- rhombohedral B₆Ta₂W (R3̄m), uniaxially strained by +2% along [112̄0]: LAK DOS near E_F (about ±0.2 eV) 0.357 states/eV per atom